DFT results

* HfTaGe in Pnma, #62: r2SCAN mean Bader basin volume (Hf) 15.2 Å³, mean Bader basin volume (Ta) 18.3 Å³, mean Bader basin volume (Ge) 20.8 Å³
* Zr2NiAl5 in Pbam, #55: r2SCAN field gradient Vzz (Zr) 1.29 ×10²¹ V/m², field gradient's asymmetry (Zr) 0.03, quadrupole coupling size (Zr) 5.49 MHz, highest NQR line (Zr) 1.65 MHz, field gradient Vzz (Ni) 3.09 ×10²¹ V/m², field gradient's asymmetry (Ni) 0.08